Computed values

Compound, System, Functional, Remark, Quadrupole coupling C_Q of ⁶⁷Zn [MHz], Field-gradient asymmetry η
a-InGaZnO4 obtained at a quenching rate of 270 K ps⁻¹, "Zn atom (neighbours O at 1.87, 2.00 and 2.12 Å; H at 1.64 Å; nearest metal Ga at 2.95 Å; 1.64 Å from the defect) at interstitial H (charge -1; as H on metal; nearest metals Zn at 1.6 Å, In at 2.1 Å, Ga at 2.3 Å, Ga at 2.9 Å and Ga at 3.0 Å)", HSE06 on r2SCAN geometries, such values missed their lab check; a learned potential made the glass; usually not the lowest form at this charge, 26.0, 0.70